Calculated properties

| Compound | Symmetry | Case | Functional | Remark | Magnetization M [μ_B/atom] |
|---|---|---|---|---|---|
| NiTa2O6 (nickel tantalum oxide) | P42/mnm, no. 136 | (001) facet, 13.5 Å film | GGA-PBEsol | - | 0.22 |
| Ni-Ag-Cu compound NiAgCu4 | P-3m1, no. 164 | - | vdW-DF-C09 | - | 0.03 |
| MnB4 (manganese boride) | Pnnm, no. 58 | - | GGA-PBEsol | - | 0.11 |
| BaCoO3 (barium cobalt oxide) | Cmcm, no. 63 | (100) facet, 11.4 Å film | r²SCAN | - | 0.60 |
| SrAgCrTe3 | P21/m | (010) surface, 8.4 Å film | PBEsol+U | - | 0.50 |
| Mo3PdSe8 (molybdenum palladium selenide) | R-3, no. 148 | - | r²SCAN | - | 0.34 |
| Cu3CoSe4 (copper cobalt selenide) | P-43m, no. 215 | - | HSE | - | 0.16 |
| VFe2C (vanadium iron carbide) | Pna21, no. 33 | - | r2SCAN+rVV10 | doubtful | 0.85 |